Computed values

crystal; symmetry; system; method; remark; total energy with respect to the I-4m2 structure [meV/atom]
SnSi2; P6/mmm; -; rev-vdW-DF2; doubtful: it includes the strain energy of another functional's geometry; 274.9
TiVO4; No. 119; starting from the F222 structure; DFT (r2SCAN); doubtful: it includes the strain energy of another functional's geometry; 0.01
SnGe; No. 186; -; GFN1-xTB (tight binding); -; 152.8
zinc-blende SiGe; F-43m; -; PET-OMAD-S (machine-learned potential); -; -205.5